| formula | space group | theory | remark | net magnetization [μB per atom] |
|---|---|---|---|---|
| CoPdCl4 | P2/m | r²SCAN+U | - | 0.00 |
| NaUO3(OH) | R3m | r²SCAN+rVV10 | - | 0.00 |
| PbSeBr6 | R-3 | r²SCAN+rVV10 | - | 0.00 |
| TaNbO5 | P-1 | DFT (PBE) | - | 0.00 |
| H3B7O9 | C2 | DFT (PBE) | - | 0.00 |
| Li4OsO6 | C2/m | DFT (PBE) | - | 0.00 |
| TlYO2Cl2 | Pmmn | DFT (r2SCAN) | - | 0.00 |
| CsTi2Se2 | I4/mmm | DFT (r2SCAN) | - | 0.00 |
| Mn8FeGe | P4/n | DFT (r2SCAN) | - | 0.00 |
| Ag2Se | P21/c | DFT (r2SCAN) | - | 0.00 |
| Zr2FeP2 | C2/m | DFT (r2SCAN) | - | 0.00 |
| AlBAs2 | I-42d | HSEsol | - | 0.00 |
| ScCo2Si2 | P4/nmm | DFT (r2SCAN) | - | 0.00 |
| ZnGeN2 | Pmc21 | hybrid DFT (HSE06) | - | 0.00 |
| Sr5Fe4O10 | I4/mmm | r²SCAN+U | - | 0.00 |
| CdSb6S8I4 | P-1 | r²SCAN+rVV10 | - | 0.00 |
| BaTi6S8 | P-6 | DFT (r2SCAN) | - | 0.02 |
| KPdCrF6 | Cc | r²SCAN+U | - | 0.00 |
| CaCrN2 | R-3m | r²SCAN+rVV10 | the magnetic order is undecided | 0.50 |
| Al2GeVO6 | R-3 | DFT (r2SCAN) | - | 0.00 |
| Hf2CS MAX phase | - | DFT (r2SCAN) | - | 0.00 |
| AcHCl2 | P63/mmc | hybrid DFT (HSE06) | - | 0.00 |
| chromium(VI) oxide | Pnma | r²SCAN+rVV10 | - | 0.00 |
| Si4B2O9F4 | P1 | DFT (PBE) | - | 0.00 |
| RbKNaSb | F-43m | r²SCAN+rVV10 | - | 0.00 |
| anti-CdI2-type dititanium oxide | P-3m1 | DFT (PBEsol) | - | 0.00 |
| KZn2PS | I4mm | DFT (r2SCAN) | - | 0.00 |
| 2H-niobium disulphide | P63/mmc | r²SCAN+D4 | the magnetic order is undecided | 0.26 |
| monoclinic GaAlO3 | - | DFT (PBE) | - | 0.00 |
| cubic cesium tin tribromide | Pm-3m | HSEsol | - | 0.00 |
| LuY2O4F | R-3m | hybrid DFT (HSE06) | - | 0.00 |
| BaY2H7 | I4/mmm | DFT (r2SCAN) | - | 0.00 |